Calculations on tetragonal In<sub>2</sub>SbSe in P4/mmm, no. 123 with WC yield a density of states within about 0.2 eV of the Fermi energy of 0.330 states/eV per atom.